Computed values

Crystal, Symmetry, Functional, Bulk modulus K [GPa]
Cs₃Au₃As₂, No. 166, r²SCAN, 20